Simulation summary

MACE-MPA-0 (machine-learned potential) run on Ge1 Mg2 O8 Sn2(100) in C2/m, 10.0 Å thick finished: surface energy = 0.72 J/m²
MVS run on Cl1 Li1 O2 in P42/ncm finished: mean electron mass = 1.10 electron masses
DFT-HSE06 run on Au3 Ga4 La2 Mg1 in P-4m2, neutral gallium vacancy (site 3 of 3), 30-atom supercell, referenced to the pure elements (remark: doubtful: it includes the strain energy of another functional's geometry) finished: defect formation energy = 1.36 eV
MACE-MPA-0 (machine-learned potential) run on PdSe2 in Pa-3, Ge substituting for Pd, 1 in 8 finished: substitution energy = 0.79 eV